First-principles data

CsNaNi2H6 (P63/mmc) by r²SCAN -> total magnetic moment per atom 0.00 μB/atom
La2ThC2 (P-3m1, trigonal) by r2SCAN+rVV10 -> total magnetic moment per atom 0.00 μB/atom
spinel ZnFe2O4 by r²SCAN -> total magnetic moment per atom 0.00 μB/atom
Tl3InAs2 (Ibam, orthorhombic) by r2SCAN+rVV10 -> total magnetic moment per atom 0.00 μB/atom
LiRhZr2S6 (R-3, rhombohedral) by r²SCAN -> total magnetic moment per atom 0.00 μB/atom
alpha-CuAlCl4 by GGA-PBE -> total magnetic moment per atom 0.00 μB/atom
Fe9Co16Al7 (Fm-3m, cubic) by r²SCAN -> total magnetic moment per atom 1.41 μB/atom
Ca2NiN2 (I4/mmm, tetragonal) by GGA-PBE -> total magnetic moment per atom 0.00 μB/atom
CuNi3O4 (Pm-3m, cubic) by r²SCAN -> total magnetic moment per atom 0.00 μB/atom
V2(BO3)(CO3) (P2/c, monoclinic) by r²SCAN -> total magnetic moment per atom 0.00 μB/atom
LiAg2FeF6 (Fm-3m, cubic) by r2SCAN+U -> total magnetic moment per atom 0.00 μB/atom
HgTa2O6 (Cmc2_1, orthorhombic) by GGA-PBE -> total magnetic moment per atom 0.00 μB/atom